formula, case, functional, remark, result
amorphous SiO2 surface bearing 4.1 OH groups per nm², "reaction O-H* + RuO4 → O-RuO3(OH)* at a full inhibitor layer of CF3COOH (bound by CF3COOH + OH* → C2O2F3* + H2O; 3.4 per nm²), less one molecule per cell,, 1.45 nm² cell, gas at 10 Pa", transition-state theory on ωB97M-V//r²SCAN+rVV10, "not checked against measurements; its electronic state is in doubt; one patch of a glass that a learned potential made; the product can fall back, so it assumes a further step that takes 1 s; the slab has a lower form; with estimated vibrations", "log10 of the net turnover frequency in s⁻¹ at 150 °C, neglecting competing reactions -21.7; log10 of the net turnover frequency in s⁻¹ at 250 °C, neglecting competing reactions -19.9; log10 of the net turnover frequency in s⁻¹ at 350 °C, neglecting competing reactions -18.6"
bare tungsten(110), "reaction Hf(OtBu)4 → Hf(OtBu)3* + OtBu* (Hf(OtBu)4 = tetrakis(tert-butoxo)hafnium) at a full inhibitor layer of butanal (bound by butanal → C4H7O* + ½ H2; 4.0 per nm²), 1.48 nm² cell, gas at 10 Pa", transition-state theory on rev-vdW-DF2//r²SCAN+rVV10, "not checked against measurements; from a constrained structure, not a true saddle; the final products' energy is unknown; with estimated vibrations", "log10 of the net turnover frequency in s⁻¹ at 150 °C, neglecting competing reactions -67.1; log10 of the net turnover frequency in s⁻¹ at 250 °C, neglecting competing reactions -55.7; log10 of the net turnover frequency in s⁻¹ at 350 °C, neglecting competing reactions -47.9"
bare Ru(0001), "reaction [C2H3O2]* + TiCl4 → Cl* + [C2H3O2]TiCl3* at a full inhibitor layer of acetic acid (bound by AcOH → C2H3O2* + ½ H2; 7.6 per nm²), less one molecule per cell,, 1.57 nm² cell, gas at 10 Pa", transition-state theory on optB88-vdW//r²SCAN+rVV10, "not checked against measurements; from a constrained structure, not a true saddle; the product can fall back, so it assumes a further step that takes 1 s; with estimated vibrations", "log10 of the net turnover frequency in s⁻¹ at 150 °C, neglecting competing reactions 2.6; log10 of the net turnover frequency in s⁻¹ at 250 °C, neglecting competing reactions 0.9; log10 of the net turnover frequency in s⁻¹ at 350 °C, neglecting competing reactions -1.2"
amorphous Si3N4 with 4.3 NH2 and 4.3 NH per nm², "reaction N-H* + Ru(dmpd)2 → N-Ru(dmpd)* + Hdmpd (Ru(dmpd)2 = bis(2,4-dimethylpentadienyl)ruthenium) at a full inhibitor layer of acetylacetone (enol) (bound by Hacac + NH2* → C5H7O2* + NH3; 3.4 per nm²), 1.16 nm² cell, gas at 10 Pa", transition-state theory on r²SCAN+rVV10, "not checked against measurements; from a constrained structure, not a true saddle; its edge-sharing tetrahedra may be unusually reactive; one patch of a glass that a learned potential made; the final products' energy is unknown; the slab has a lower form; with estimated vibrations", "log10 of the net turnover frequency in s⁻¹ at 150 °C, neglecting competing reactions -109.5; log10 of the net turnover frequency in s⁻¹ at 250 °C, neglecting competing reactions -89.0; log10 of the net turnover frequency in s⁻¹ at 350 °C, neglecting competing reactions -75.0"
amorphous HfO2 surface bearing 6.7 OH groups per nm², "reaction Hf(NMe2)4 → HfC8H24N4(H)* (in which the surface's O-H bond parts, with what it took from the surface in brackets; Hf(NMe2)4 = tetrakis(dimethylamido)hafnium) at a full inhibitor layer of butylamine (bound by BuNH2 + OH* → C4H10N* + H2O; 4.2 per nm²), 1.19 nm² cell, gas at 10 Pa", transition-state theory on rev-vdW-DF2//r²SCAN+rVV10, "not checked against measurements; a product has no bond to the surface, and might desorb; an unconfirmed saddle; one patch of a glass that a learned potential made; the product can fall back, so it assumes a further step that takes 1 s; with estimated vibrations", "log10 of the net turnover frequency in s⁻¹ at 150 °C, neglecting competing reactions -27.8; log10 of the net turnover frequency in s⁻¹ at 250 °C, neglecting competing reactions -26.5; log10 of the net turnover frequency in s⁻¹ at 350 °C, neglecting competing reactions -25.6"
amorphous Al2O3 surface bearing 7.2 OH groups per nm², "reaction O-H* + GaCl3 → O-GaCl2* + HCl at a full inhibitor layer of (dimethylamino)trimethylsilane (bound by SiMe3(NMe2) + H* → SiC3H9* + C2H7N; 2.7 per nm²), less one molecule per cell,, 1.11 nm² cell, gas at 10 Pa", transition-state theory on rev-vdW-DF2//r²SCAN+rVV10, "not checked against measurements; from a constrained structure, not a true saddle; one patch of a glass that a learned potential made; the slab has a lower form; the true top may be higher; with estimated vibrations", "log10 of the net turnover frequency in s⁻¹ at 150 °C, neglecting competing reactions -1.6; log10 of the net turnover frequency in s⁻¹ at 250 °C, neglecting competing reactions 1.2; log10 of the net turnover frequency in s⁻¹ at 350 °C, neglecting competing reactions 2.9"
bare molybdenum(110), "reaction [CH3O3S]* + MoCl5 → Cl* + [CH3O3S]MoCl4* at a full inhibitor layer of methanesulfonic acid (bound by MeSO3H → CH3SO3* + ½ H2; 5.9 per nm²), 1.54 nm² cell, gas at 10 Pa", transition-state theory on optB88-vdW//r²SCAN+rVV10, "not checked against measurements; each molecule is taken to wait as the bound ion; from a constrained structure, not a true saddle; includes a rearrangement of the surface; the adsorbed precursor is ionized, so this holds only at about one per cell; the product can fall back, so it assumes a further step that takes 1 s; the top may be a constrained point on the way into the layer; with estimated vibrations", "log10 of the net turnover frequency in s⁻¹ at 250 °C, neglecting competing reactions -13.8; log10 of the net turnover frequency in s⁻¹ at 400 °C, neglecting competing reactions -13.9; log10 of the net turnover frequency in s⁻¹ at 550 °C, neglecting competing reactions -13.9"
a-MoO3 surface (4.1 OH nm⁻²) representing the native oxide of molybdenum, "reaction O-H* + Mo(cht)(CO)3 → O-Mo(CO)3(cht·H)* (Mo(cht)(CO)3 = tricarbonyl(cycloheptatriene)molybdenum), 1.46 nm² cell, gas at 10 Pa", transition-state theory on rev-vdW-DF2//r²SCAN+rVV10, this method missed its lab check on sticking probabilities; an electron probably moves on adsorption; its electronic state is in doubt; one patch of a glass that a learned potential made; with estimated vibrations, "log10 of the net turnover frequency in s⁻¹ at 150 °C, neglecting competing reactions -16.0; log10 of the net turnover frequency in s⁻¹ at 250 °C, neglecting competing reactions -13.4; log10 of the net turnover frequency in s⁻¹ at 350 °C, neglecting competing reactions -11.6; log10 of the net turnover frequency in s⁻¹ at 450 °C, neglecting competing reactions -10.3"
"Si0.5Ge0.5(100)-(2×1), with one Cl on each dimer atom", "reaction Cl* + SiH2Cl2 → H* + SiHCl3, 1.22 nm² cell, gas at 10 Pa", transition-state theory on rev-vdW-DF2//r²SCAN+rVV10, this method missed its lab check on sticking probabilities; one random arrangement of the alloy, "log10 of the net turnover frequency in s⁻¹ at 150 °C, neglecting competing reactions -13.0; log10 of the net turnover frequency in s⁻¹ at 250 °C, neglecting competing reactions -10.5; log10 of the net turnover frequency in s⁻¹ at 350 °C, neglecting competing reactions -8.8; log10 of the net turnover frequency in s⁻¹ at 450 °C, neglecting competing reactions -7.6"
Si(100)-(2×1):H with one H per dimer atom, "reaction Si-H* + MoCp2H2 → Si-MoH2(C5H5)* + CpH (MoCp2H2 = bis(cyclopentadienyl)dihydridomolybdenum), 1.18 nm² cell, gas at 10 Pa", transition-state theory on HSE06-D3(BJ)//r²SCAN+rVV10, r2SCAN+rVV10 missed its lab check on sticking probabilities; a higher saddle may lie on the way; a lower path may exist; an upper limit; with estimated vibrations, "log10 of the net turnover frequency in s⁻¹ at 150 °C, neglecting competing reactions -10.7; log10 of the net turnover frequency in s⁻¹ at 250 °C, neglecting competing reactions -8.7; log10 of the net turnover frequency in s⁻¹ at 350 °C, neglecting competing reactions -7.3; log10 of the net turnover frequency in s⁻¹ at 450 °C, neglecting competing reactions -6.3"
bare copper(111), "reaction Hf(OtBu)4 → C16H35HfO4* + H* (by C-H scission; Hf(OtBu)4 = tetrakis(tert-butoxo)hafnium) at a full inhibitor layer of 3-hexyne (bound by hexyne → C6H9* + ½ H2; 2.7 per nm²), less one molecule per cell,, 1.48 nm² cell, gas at 10 Pa", transition-state theory on rev-vdW-DF2//r²SCAN+rVV10, "not checked against measurements; assumes that the H is carried off; the inhibitors move aside, over an unknown barrier; with estimated vibrations", "log10 of the net turnover frequency in s⁻¹ at 150 °C, neglecting competing reactions -16.0; log10 of the net turnover frequency in s⁻¹ at 250 °C, neglecting competing reactions -14.0; log10 of the net turnover frequency in s⁻¹ at 350 °C, neglecting competing reactions -12.6"
amorphous Ta2O5 surface bearing 4.7 OH groups per nm², "reaction O-H* + HfI4 → O-HfI3* + HI, 1.27 nm² cell, gas at 10 Pa", transition-state theory on HSE06-D3(BJ)//r²SCAN+rVV10, r2SCAN+rVV10 missed its lab check on sticking probabilities; includes a surface proton's move; one patch of a glass that a learned potential made; the slab has a lower form, "log10 of the net turnover frequency in s⁻¹ at 150 °C, neglecting competing reactions 2.6; log10 of the net turnover frequency in s⁻¹ at 250 °C, neglecting competing reactions 3.8; log10 of the net turnover frequency in s⁻¹ at 350 °C, neglecting competing reactions 3.9; log10 of the net turnover frequency in s⁻¹ at 450 °C, neglecting competing reactions 3.9"
bare Pt(111), "reaction Ru(tmm)(CO)3 → C7H5O3Ru* + H* (by C-H scission; Ru(tmm)(CO)3 = tricarbonyl(trimethylenemethane)ruthenium) at a full inhibitor layer of ethanol (bound by EtOH → C2H5O* + ½ H2; 4.2 per nm²), less one molecule per cell,, 1.67 nm² cell, gas at 10 Pa", transition-state theory on optB88-vdW//r²SCAN+rVV10, not checked against measurements; assumes that the H is carried off; with estimated vibrations, "log10 of the net turnover frequency in s⁻¹ at 150 °C, neglecting competing reactions -8.8; log10 of the net turnover frequency in s⁻¹ at 250 °C, neglecting competing reactions -7.5; log10 of the net turnover frequency in s⁻¹ at 350 °C, neglecting competing reactions -6.6"
"hydroxylated ZrO2(-111) in the monoclinic phase, with 4.5 bridging OH/nm²", "reaction O-H* + HfCp(NMe2)3 → O-Hf(C5H5)(NMe2)2* + HNMe2 (HfCp(NMe2)3 = (cyclopentadienyl)tris(dimethylamido)hafnium), 1.33 nm² cell, gas at 10 Pa", transition-state theory on HSE06-D3(BJ)//r²SCAN+rVV10, "r2SCAN+rVV10 missed its lab check on sticking probabilities; a lower, reacted state exists; includes a rearrangement of the surface", "log10 of the net turnover frequency in s⁻¹ at 150 °C, neglecting competing reactions 4.1; log10 of the net turnover frequency in s⁻¹ at 250 °C, neglecting competing reactions 4.1; log10 of the net turnover frequency in s⁻¹ at 350 °C, neglecting competing reactions 4.0; log10 of the net turnover frequency in s⁻¹ at 450 °C, neglecting competing reactions 3.9"
bare (100) face of TiN, "reaction Ru(EtCp)(dmpd) → Ru(dmpd)* + EtCp* (Ru(EtCp)(dmpd) = (2,4-dimethylpentadienyl)(ethylcyclopentadienyl)ruthenium) at a full inhibitor layer of pyridine (bound by pyridine → C5H4N* + ½ H2; 4.5 per nm²), 1.78 nm² cell, gas at 10 Pa", transition-state theory on r²SCAN+rVV10, "not checked against measurements; from a constrained structure, not a true saddle; the final products' energy is unknown; with estimated vibrations", "log10 of the net turnover frequency in s⁻¹ at 150 °C, neglecting competing reactions -86.8; log10 of the net turnover frequency in s⁻¹ at 250 °C, neglecting competing reactions -70.5; log10 of the net turnover frequency in s⁻¹ at 350 °C, neglecting competing reactions -59.3"